Simulation summary

- bare monoclinic HfO2(-111), ordered monolayer of the carboxylic acid C7H6O2 (R-COOH → RCOO* + H*, R = phenyl, H* on a surface anion): r²SCAN+rVV10 on rev-vdW-DF2 geometries (remark: this kind of calculation missed its lab check) optimal packing density in terms of energy per molecule, comparing 2.29 and 4.58 2.29 molecules/nm²
- clean alpha-Al₂O₃ (0001), ordered monolayer of the alcohol C4H10O (R-OH → RO* + H*, R = butyl, H* on a surface anion): optB88-vdW on rev-vdW-DF2 geometries (remark: this kind of calculation missed its lab check; at one density or more, protons moved, so the layer isn't quite the equation's product; at one density or more, a surface atom has sunk, which raises the work function, and another form may be as low) most stable coverage by energy per molecule (among 2.56, 3.41 and 5.11) 2.56 molecules/nm²
- pristine Cu(100), ordered monolayer of the thiol C6H6S (R-SH → RS* + ½ H2, R = phenyl): r²SCAN+rVV10 on rev-vdW-DF2 geometries (remark: this kind of calculation missed its lab check; without the metal adatoms that real thiolates bind) most stable coverage by energy per molecule (among 3.94, 4.51 and 5.26) 3.94 molecules/nm²